DFT results

Q: What does LDA give for Ca2 Ge1 P4 Sn1 [I-4]?
A: The volume is 23 Å^3/atom.

Task: estimate the LDA result for C1 Hf1 V2 [Cmmm] (with the lattice vectors of HfTi2C).
Answer: magnetization M 0.0 μB/atom

Q: What does r2SCAN give for Cu4 Hg1 [I4/m] (uniaxial strain ε = +1% along [110])?
A: The minimum optical phonon frequency ω_min at the Γ point (imaginary modes negative) is 102.2 cm-1.

Q: What does BEEF-vdW give for WMnFeAl [F-43m]?
A: The volume is 13 Å^3/atom.

Task: estimate the LDA result for O3 Pd1 Sr1 [P6_3mc] (remark: doubtful: it includes the strain energy of another functional's geometry).
Answer: formation energy -1.7 eV/atom

Q: What does SG4 give for CaAuLiGe2 [I-4m2]?
A: The electronic DOS in a window of about ±0.2 eV centered on the Fermi energy is 0.323 states/eV per atom.

Q: What does DD-r2SCANH give for LiF [Fm-3m] (-0.8% biaxial strain in the (110) plane)?
A: The calculated bandgap energy is 15.6 eV.
As measured, unstrained LiF (Fm-3m) has a band gap of 13.7 eV (single crystal, optical absorption).

Task: estimate the LDA result for Cu1 Nb3 [Cmmm].
Answer: minimum optical phonon frequency ω_min at the Γ point (imaginary modes negative) 89.86 cm-1